Calculated properties

At the r2SCAN level, Tl2SnSb (space group P4/nmm) shows a formation energy of 0.09 eV per atom.

At the a fit to the RPA's screening (on r²SCAN's bands) level, Sr3SiO (space group R-3c) shows an inverse range of the screening of 1.17 Å⁻¹.

According to r²SCAN+rVV10, K3Cu3P2 (space group R-3m) has a formation energy of -0.40 eV per atom.

At the HSE06 level, KOCN (space group P-3m1) shows a calculated band gap of 5.69 eV.

According to r²SCAN+rVV10, SnO2 (space group Pnma) has a density of 6.51 g/cm³, an energy above competing phases of 110 meV/atom and a cohesive energy of 4.90 eV/atom. Experimentally, SnO2 (P42/mnm) has a cohesive energy of 4.76 eV per atom (heats of formation). Experimentally, SnO2 (cassiterite, P42/mnm) has a density of 6.993 g/cm³.

According to r²SCAN, of the electrons alone, MgBeS2 (space group I-42d) has a refractive index of 2.088 and a birefringence of 0.002.

At the r²SCAN, from the optical spectrum level, MgPdSn (space group Pnma) shows a plasma energy of the free electrons of 4.15 eV.

At the r2SCAN level, La5DyAl2 (space group Pmmn) (remark: 4f moments left out; the magnetic order is undecided) shows a magnetic moment of 0.07 μB per atom.